Calculated properties

## Ca2SiO4 [Pbam]
r2SCAN results
density: 3.700 g/cm³
mean NN distance: 1.945 Å
unit-cell parameter a: 5.606 Å
length of lattice vector b: 9.155 Å
c-axis lattice parameter: 3.012 Å
avg. NN distance at the Si site (6 neighbors): 1.873 Å
expt.: Ca2SiO4 (β, P21/c): density = 3.2 g/cm³

## Zr4Te7Se [P3m1]
r2SCAN+D3(BJ) results
density: 6.107 g/cm³
mean NN distance: 2.829 Å
unit-cell parameter a: 7.913 Å
c-axis lattice parameter: 6.705 Å
mean bond length at the Te site for 3-fold coordination: 2.902 Å
mean bond length at the Se site for 3-fold coordination: 2.689 Å

## Be2CdSSe2 [Cmc21]
HSE06 results
density: 4.602 g/cm³
mean NN distance: 2.221 Å
unit-cell parameter a: 11.24 Å
length of lattice vector b: 6.609 Å
c-axis lattice parameter: 6.225 Å
avg. NN distance at the Cd site (4 neighbors): 2.589 Å

## NiCoNbSi₂ [F222, orthorhombic]
PBEsol results
density: 7.053 g/cm³
mean NN distance: 2.330 Å
mean bond length at the Ni site for 4-fold coordination: 2.221 Å
mean bond length at the Co site for 4-fold coordination: 2.221 Å

## Sc2GaSi2 [P4/mbm]
r2SCAN results
density: 4.141 g/cm³
mean NN distance: 2.538 Å
unit-cell parameter a: 6.582 Å
c-axis lattice parameter: 3.994 Å
avg. NN distance at the Sc site (15 neighbors): 3.091 Å

## Sn₃V [I4/mmm, tetragonal]
r2SCAN results
remark: doubtful
density: 7.277 g/cm³

## RuCaSi₂ [P4/mmm, tetragonal]
r2SCAN results
density: 5.041 g/cm³
mean NN distance: 2.654 Å
unit-cell parameter a: 2.991 Å
c-axis lattice parameter: 7.266 Å
avg. NN distance at the Si site (5 neighbors): 2.598 Å

## SrMgAsBr [P4/nmm]
r2SCAN results
density: 4.081 g/cm³
mean NN distance: 2.885 Å
unit-cell parameter a: 4.683 Å
c-axis lattice parameter: 9.896 Å
avg. NN distance at the Sr site (4 neighbors): 3.047 Å

## AlAgHg₂Te₄ [I-42m, tetragonal]
r2SCAN results
density: 6.572 g/cm³
mean NN distance: 2.711 Å
unit-cell parameter a: 6.470 Å
c-axis lattice parameter: 12.63 Å
avg. NN distance at the Hg site (4 neighbors): 2.845 Å

## ordered Na₀.₇₅Li₁.₂₅Te [P-43m, cubic]
PBEsol results
density: 3.253 g/cm³
mean NN distance: 2.903 Å
unit-cell parameter a: 6.793 Å
mean bond length at the Li site for 4-fold coordination: 2.919 Å
mean bond length at the Na site for 4-fold coordination: 2.983 Å

## V₁₀TaZr [C2/m, monoclinic]
r2SCAN results
density: 7.475 g/cm³
mean NN distance: 2.526 Å
unit-cell parameter a: 8.829 Å
length of lattice vector b: 6.139 Å
c-axis lattice parameter: 6.780 Å
conventional unit cell angle β: 109.1 deg

## Hf₄N₄At₃Br [Fmm2, orthorhombic]
r2SCAN+D3(BJ) results
density: 8.455 g/cm³
mean NN distance: 2.404 Å
unit-cell parameter a: 7.404 Å
length of lattice vector b: 8.191 Å
c-axis lattice parameter: 19.17 Å
mean bond length at the At site for 2-fold coordination: 3.025 Å

## Hf2V2CN2 [Imm2]
r2SCAN results
density: 10.08 g/cm³
mean NN distance: 2.080 Å
unit-cell parameter a: 4.221 Å
length of lattice vector b: 4.464 Å
c-axis lattice parameter: 8.725 Å
mean distance between the V site and its first-shell neighbors: 2.131 Å

## Ir₂Nb [I4/mmm, tetragonal]
r2SCAN results
density: 16.77 g/cm³
mean NN distance: 2.715 Å
unit-cell parameter a: 3.351 Å
c-axis lattice parameter: 8.415 Å
avg. NN distance at the Ir site (10 neighbors): 2.770 Å

## Co₃La₂Ge [R-3m, rhombohedral]
r2SCAN results
density: 8.680 g/cm³
mean NN distance: 2.588 Å
unit-cell parameter a: 5.510 Å
c-axis lattice parameter: 11.51 Å
avg. NN distance at the Co site (12 neighbors): 2.852 Å

## ordered Sn₂Se₀.₅S₂.₅ [Pm, monoclinic]
rVV10 results
density: 4.827 g/cm³
mean NN distance: 2.708 Å
unit-cell parameter a: 6.874 Å
length of lattice vector b: 3.972 Å
c-axis lattice parameter: 9.290 Å
conventional unit cell angle β: 104.4 deg

## TaHf₃CN₃ [P4/mmm, tetragonal]
r2SCAN results
density: 13.91 g/cm³
mean NN distance: 2.238 Å
unit-cell parameter a: 3.185 Å
c-axis lattice parameter: 9.064 Å
avg. NN distance at the Ta site (6 neighbors): 2.258 Å

## Nb₄Zr [R-3m, rhombohedral]
r2SCAN results
density: 8.143 g/cm³
mean NN distance: 2.815 Å
unit-cell parameter a: 4.760 Å
c-axis lattice parameter: 14.43 Å
avg. NN distance at the Zr site (8 neighbors): 2.944 Å

## MoHfWO₆ [P312, trigonal]
PBEsol results
density: 9.110 g/cm³
mean NN distance: 1.983 Å
unit-cell parameter a: 5.061 Å
c-axis lattice parameter: 4.556 Å

## Hf₂VS₂Se₄ [C2, monoclinic]
r2SCAN+rVV10 results
density: 6.362 g/cm³
mean NN distance: 2.509 Å
unit-cell parameter a: 6.274 Å
length of lattice vector b: 10.82 Å
c-axis lattice parameter: 6.056 Å
conventional unit cell angle β: 90.07 deg

## ZrAg2Ga [I4/mmm]
r2SCAN results
density: 8.656 g/cm³
mean NN distance: 2.931 Å
unit-cell parameter a: 4.207 Å
c-axis lattice parameter: 8.164 Å
avg. NN distance at the Ag site (12 neighbors): 2.946 Å

## AgAsSnS4 [Imma]
r2SCAN results
density: 4.600 g/cm³
mean NN distance: 2.516 Å
unit-cell parameter a: 7.585 Å
length of lattice vector b: 7.678 Å
c-axis lattice parameter: 10.66 Å
avg. NN distance at the As site (6 neighbors): 2.602 Å

## magnesium orthogermanate [Imma, orthorhombic]
r2SCAN results
density: 4.258 g/cm³
mean NN distance: 1.921 Å
unit-cell parameter a: 5.871 Å
length of lattice vector b: 5.891 Å
c-axis lattice parameter: 8.355 Å
avg. NN distance at the Ge site (6 neighbors): 1.926 Å
expt.: Mg2GeO4 (olivine, Pnma): density = 4.018 g/cm³ (298 K)

## WTa₅N₆ [P-6, hexagonal]
r2SCAN results
density: 14.40 g/cm³
mean NN distance: 2.075 Å
unit-cell parameter a: 5.191 Å
c-axis lattice parameter: 5.797 Å
avg. NN distance at the W site (6 neighbors): 2.146 Å

## ordered In₀.₅Al₀.₅As₀.₅P₀.₅ [P-4m2, tetragonal]
r2SCAN results
density: 4.244 g/cm³
mean NN distance: 2.476 Å
unit-cell parameter a: 4.088 Å
c-axis lattice parameter: 11.60 Å
avg. NN distance at the P site (4 neighbors): 2.482 Å

## Rh₃V [P6₃/mmc, hexagonal]
r2SCAN results
density: 11.13 g/cm³
mean NN distance: 2.640 Å
unit-cell parameter a: 5.380 Å
c-axis lattice parameter: 4.280 Å
avg. NN distance at the Rh site (12 neighbors): 2.668 Å

## Pb₄GaZnCo₆ [P6/mmm, hexagonal]
PBEsol results
density: 10.85 g/cm³
mean NN distance: 2.601 Å
unit-cell parameter a: 5.156 Å
c-axis lattice parameter: 8.761 Å
avg. NN distance at the Pb site (6 neighbors): 2.648 Å

## Mg3ZrAg4 [P4/mmm]
r2SCAN results
density: 6.605 g/cm³
mean NN distance: 2.894 Å
unit-cell parameter a: 4.727 Å
c-axis lattice parameter: 6.701 Å
avg. NN distance at the Zr site (8 neighbors): 2.903 Å

## Cd₃Sn₂Se₂Te₃ [R3m, rhombohedral]
r2SCAN results
density: 6.718 g/cm³
mean NN distance: 2.985 Å
unit-cell parameter a: 4.274 Å
c-axis lattice parameter: 52.28 Å
mean distance between the Cd site and its first-shell neighbors: 2.965 Å

## RuTa₃ [P4/mmm, tetragonal]
r2SCAN results
density: 15.91 g/cm³
mean NN distance: 2.781 Å
unit-cell parameter a: 3.201 Å
c-axis lattice parameter: 6.560 Å
avg. NN distance at the Ru site (14 neighbors): 2.964 Å

## NbY₂KO₆ [R3, rhombohedral]
r2SCAN results
density: 4.595 g/cm³
mean NN distance: 2.104 Å
unit-cell parameter a: 5.746 Å
c-axis lattice parameter: 15.39 Å
avg. NN distance at the Y site (6 neighbors): 2.280 Å

## NbTaBa₃O₈ [R3m, rhombohedral]
r2SCAN results
density: 5.955 g/cm³
mean NN distance: 2.030 Å
unit-cell parameter a: 6.068 Å
c-axis lattice parameter: 21.35 Å
mean bond length at the Nb site for 4-fold coordination: 1.849 Å
mean bond length at the Ta site for 4-fold coordination: 1.850 Å